{"formula": "amorphous InGaZnO₄", "case": "Ga atom (bonded to 5 O; 2.75 Å from the defect) at an O vacancy holding one H (charge -1; as H on metal; the missing O was bonded to 1 In, 1 Ga and 1 Zn; nearest metals In at 1.9 Å, Ga at 2.1 Å, Zn at 2.1 Å, Ga at 2.8 Å and Ga at 3.2 Å)", "xc": "HSE06 on r²SCAN geometries", "remark": "such values missed their lab check; a learned potential made the glass; it may ionize in a larger cell; metals trap two of the electrons, and in HSE06 such forms are almost never as stable as charge +1", "NQCC C_Q for Ga-71 [MHz]": 19.5}